single tungsten adatom on Cu(100) whose surface layer is a quarter Mn | r2SCAN+rVV10 (remark: not checked against measurements; the adatom is metastable, as it's lower once it enters or rearranges the surface; functionals disagree on its spin; the added element's arrangement is assumed) | E_exch, barrier for swapping with a top-layer atom 0.602 eV